Computed values

H/Si<sub>0.5</sub>Ge<sub>0.5</sub>(100)-(2×1) at a coverage of one H on each dimer atom, etch step (*Ge)SiH3 + *Ge-H → *Ge + *Ge + SiH4(g) (SiH4 leaving, with a neighbour's H; once the site has reacted with 2 H2), Si site with initial Si-H bond lengths of 1.48, 1.48 and 1.49 Å and Si-Ge of 2.39 Å, cleavage of the 2.39 Å bond, 1.22 nm² surface cell
functional: r²SCAN+rVV10
remark: this method missed its lab check on barriers; may include the relief of strain in an etched pit; one random arrangement of the alloy
reverse barrier (from the adsorbed products): 0.69 eV

Si(111) covered by 1 ML Br (one per top Si atom), etch step F(g) → F (on the site's own Si), with none of the surface's bonds parted (the first reaction of F• near the Si-Si back bond of (*Si)3SiBr), periodic surface cell, 1.15 nm² in area
functional: HSE06-D3(BJ)//r²SCAN+rVV10
remark: this method missed its lab check on barriers; a barrierless path may exist; another bond may react more easily; its electronic state is in doubt; semilocal DFT tends to lower or remove radicals' barriers; the etchant has already bound at the start; the saddle covers only part of the step; the saddle may be that of another motion
reverse barrier: 0.45 eV

Si dangling bond (Si₂Ge back-bonds) near the interface of SiO<sub>2</sub> with Si<sub>0.5</sub>Ge<sub>0.5</sub>(001) strained to the Si lattice, 0.8 Å into the Si0.5Ge0.5 from interface 2, total charge 0, reaction: Si• + NH3 → Si-NH2 + H
functional: r²SCAN
remark: one path at one site in one model; the bonds that change differ from those named; the released atom ends up bonded, not free; not checked against measurements
reverse barrier: 0.88 eV

vacant O site near the boundary between non-crystalline ZrO<sub>2</sub> and non-crystalline Al<sub>2</sub>O<sub>3</sub>, 0.9 Å into the amorphous Al2O3 from interface 1, total charge +2, reaction: H in the O vacancy + H on a nearby anion → the vacancy + H2
functional: r²SCAN
remark: one path at one site in one model; the products have a lower arrangement; not checked against measurements
reverse barrier: 0.63 eV
reaction energy (final less initial state): 0.18 eV

m-HfO<sub>2</sub>(-111) fluorinated to 18.3 F per nm², ligand transfer F* + HBr → Br* + HF, which hands Br to a top Hf atom (originally bonded to 5 F and 3 O), periodic surface cell, 1.31 nm² in area
functional: HSE06-D3(BJ)//r²SCAN+rVV10
remark: r2SCAN+rVV10 missed its lab check on barriers; a higher saddle may lie on the way; a lower path may exist; a surface atom is also pulled from its site; other bonds change too; the saddle covers only part of the step; the starting site has a lower form; the surface is metastable, as it has a lower form
reverse barrier (from the adsorbed products): 0.59 eV

Ta(110) with 4.9 Cl per nm² on its terrace, etch step *TaO + *Cl → TaOCl(g) (the Ta is an adatom, and takes Cl from the terrace), 1.23 nm² cell
functional: RPBE//r²SCAN+rVV10
remark: not checked against measurements; a higher saddle may lie on the way; other bonds change too
reverse barrier (from the adsorbed products): 0.46 eV

three-coordinated Si dangling-bond site (all three neighbours O) near the interface of SiO<sub>2</sub> on a Si(001) substrate, interface model 2, 2.6 Å into the amorphous SiO2 from interface 1, total charge 0, reaction: Si• + H2S → Si-SH + H
functional: r²SCAN+rVV10
remark: one path at one site in one model; the bonds that change differ from those named; the released atom ends up bonded, not free; not checked against measurements
reverse barrier: 1.18 eV